crystal; symmetry; case; functional; remark; result
FeNNi2Zn; #123; -; HSE12s; doubtful; net magnetic moment 0.44 μB per atom
C2GeSi2Sn; #156; +1.8% [1-100]/[11-20] shear strain; PET-MAD-S 1.6 (machine-learned potential); -; "energy relative to the unstrained cell 1.082 meV/atom; shear stress 1.287 GPa"
SrCaSn2O6; Amm2; -; EV93; -; "mean electronic relative permittivity 3.980; long-wavelength refractive index (mean over directions) 1.995"
PtTiCuAl3; Pmm2; -; GGA-PBEsol; -; "lowest optical phonon at the zone centre (negative if imaginary) 131.7 cm⁻¹; electron-phonon coupling constant λ 0.272; electrons' mean free path at 300 K 6.902 nm"
Cs2K2Mg4P3Sb; #107; -; PET-OMat-S (machine-learned potential); without LO-TO splitting; highest zone-center phonon frequency 327 cm⁻¹
O2TeY2; #139; external pressure of 10 GPa; r²SCAN; -; "lowest optical phonon at the zone centre (negative if imaginary) 102.8 cm⁻¹; mean lattice thermal conductivity at 300 K 13.93 W/(m K); lattice thermal conductivity across the c axis at 300 K 16.70 W/(m K); mean lattice thermal conductivity at 300 K with a single isotope of each element 14.42 W/(m K)"
InGa2N3; Imm2; +1% biaxial strain in the (100) plane; GAM; -; "energy relative to the unstrained cell 2.373 meV/atom; mean in-plane stress, positive in tension 3.004 GPa"
AgAu5; #65; -; EAM (force field); -; volume 16.9 Å³ per atom